Calculated properties

The vacancy–W complex (v<sub>O</sub>–W<sub>Hf</sub>) in Hf1 O4 Zr1 [Pc] (polar orthorhombic phase, Hf and Zr in alternate (001) planes, charge +1, spin 1/2, on the O site with 2 Hf and 2 Zr at a mean 2.19 Å, about C1 symmetry, nucleus: W with 6 O at 1.94 to 2.16 Å, part of the defect and with the most spin) was studied in PBEsol on HSE06 geometries (remark: transition-metal guests' couplings missed their lab check; the orbital term is left out, and may be large; the isotropic part lacks core polarization), where its axial hyperfine parameter b for ¹⁸³W (with A∥ = a + 2b) equals -31.0 MHz.